DFT results

[DFT-HSE06] diamond cubic Si in Fd-3m, Al on Si's site next to interstitial Cr, charge 0, spin 5/2, about C3v symmetry, nucleus: Si with 4 Si at 2.36 Å, 4.53 Å from the atom with the most spin, mean of 3 alike: Voronoi spin population of the atom = 0.008 electrons, local s-channel spin population (PAW-sphere projection) = 0.001 electrons, p-orbital spin population in the atom's PAW sphere = 0.001 electrons, atomic d spin population ρ_d (PAW sphere) = 0.001 electrons